[r2SCAN + SOC] O-form phosphorus pentoxide, hole-type charge carriers (remark: The holes are so heavy that they may hop rather than move in bands, which the calculation assumes): Seebeck coefficient at 900 K (doping 1e+18 per cm³) = 914 μV/K, Seebeck coefficient at 900 K (doping 1e+19 per cm³) = 715 μV/K, Seebeck coefficient at 900 K (doping 1e+20 per cm³) = 517 μV/K, Seebeck coefficient at 900 K (doping 1e+21 per cm³) = 320 μV/K
[r2SCAN+rVV10 and r2SCAN] B2F8Ge in C2: strongest infrared line = 1216 cm-1, strongest infrared line's intensity = 930 km/mol, total infrared intensity = 5725 km/mol, highest polar longitudinal frequency = 1306 cm-1